First-principles data

crystal, system, theory, result
the first transition state in the aqueous cleavage of the Ta-O bond of TaO(OH)2-OTaO(OH)2 (a cluster model of Ta2O5) by HBr, "3 further explicit waters, etchant at 1 mol/L, its parts already together, a path on which the metal first binds the new group; at this point: Ta-Br forms", ωB97M-V/SMD//B3LYP-D4, Ta(central)–O(leaving) Wiberg index 0.52; intrinsic atomic orbital (IAO) charge on the Ta center 1.96 e; leaving-oxygen IAO charge -0.80 e; Ta-Br Wiberg bond order (forming bond) 0.06
TS2 for cleavage of the Ta–O bond of the Ta2O5 model cluster TaO(OH)2-OTaO(OH)2 by HF in water, "3 further explicit waters, etchant at 1 mol/L, a path on which the metal first binds the new group; at this point: 2 H transfers", ωB97M-V/SMD//B3LYP-D4, Ta(central)–O(leaving) Wiberg index 0.67; intrinsic atomic orbital (IAO) charge on the Ta center 2.03 e; leaving-oxygen IAO charge -0.85 e
the second transition state in the aqueous cleavage of the Ta-O bond of TaO(OH)2-OTaO(OH)2 (a cluster model of Ta2O5) by H2PO4⁻, "3 further explicit waters, etchant at 1 mol/L, a path on which the metal first binds the new group; at this point: H transfer", ωB97M-V/SMD//B3LYP-D4, Ta(central)–O(leaving) Wiberg index 0.48; intrinsic atomic orbital (IAO) charge on the Ta center 1.90 e; leaving-oxygen IAO charge -0.85 e